Computed values

According to hybrid DFT (HSE06), AgAlSTe in Cc has a calculated band-gap energy of 2.43 eV. At the DFT (LDA) level, NiSnSb in R-3m shows an enthalpy of formation of -0.14 eV/atom. At the DFT (r2SCAN) level, the (11-20) surface of Pt2NiAg in R-3m (thickness t = 4.1 Å) shows a mean nearest-neighbour distance of 2.578 Å, a slab thickness between the outermost nuclei of 2.954 Å and a separation of the closest pair of atoms of 2.302 Å. At the DFT (PBEsol) level, ZrPdSn in Pnma shows a B0 of 127 GPa. According to DFT (r2SCAN), Pt5Se3S in P1 has an atomic volume of 18.3 Å³ per atom. At the hybrid DFT (HSE06) level, selenium replacing antimony (Se(Sb)) in Ga3NPSb in C2 (1 of 5 replaced) shows a density of states within about 0.4 eV of the Fermi energy of 0.109 states/eV per atom. At the r2SCAN+D3(BJ)-ATM level, CrB-type ZrSi shows an enthalpy of formation of -1.02 eV/atom. Experimentally, ZrSi (FeB type, Pnma) has a formation enthalpy of -37 kcal/mol (298 K). At the DFT (r2SCAN) level, Y2SnS in I4_1/amd shows a density of states within about 0.4 eV of the Fermi energy of 0.228 states/eV per atom, an arithmetic mean of the Voigt and Reuss shear moduli of 42.46 GPa, an aggregate Young's modulus Y (VRH) of 105.8 GPa, a C11 of 162.1 GPa, a C12 of 21.86 GPa and a C13 of 20.81 GPa. According to vdW-DF2, the (100) surface of In2GaAs2Sb in I-4m2 (thickness t = 4.3 Å) has a calculated direct gap Eg,dir of 0.461 eV. At the PET-MAD-S 1.6 (machine-learned potential) level, the (100) surface of CsK2CdF5 in Immm (thickness t = 8.7 Å) shows a surface energy σ of 0.35 J m-2. According to DFT (LDA), InGaSeS in Ima2 (remark: doubtful: it includes the strain energy of another functional's geometry) has an enthalpy of formation of -0.50 eV/atom. According to hybrid DFT (HSE06), the (11-20) surface of RuNi in P3m1 (3.9 Å film) has a calculated band-gap energy of 0.00 eV. According to DFT (PBEsol), FeRuCo8Cu6 in Fmmm has a mean nearest-neighbour (NN) distance of iron for a coordination number of 12 of 2.503 Å. According to r2SCAN+rVV10, a 2D sheet of Mg2NiBr6 in C2/m (layer count 1) has an electron affinity (EA) of 4.89 eV. According to DFT (PBEsol), a neutral iridium antisite on the silver site (Ir(Ag)) in Ba2IrAgC in P4/mmm (periodic cell with 30 atoms) has a density of states within about 0.4 eV of the Fermi energy of 0.393 states/eV per atom. At the DFT (r2SCAN) level, Zr2Nb2C3 in C2/m shows an enthalpy of formation of -0.90 eV/atom.